| crystal | symmetry | case | theory | calculated largest energy gap near the Fermi level [eV] | calculated energy gap between occupied and unoccupied states [eV] | total spin magnetic moment of the cell [Bohr magnetons] |
|---|---|---|---|---|---|---|
| Ba3SiO5 | I4/mcm | Bi substituting for Ba (BiBa) (10-fold site), site fraction 1/12 | HSE06 hybrid DFT | 1.717 | 1.717 | 1 |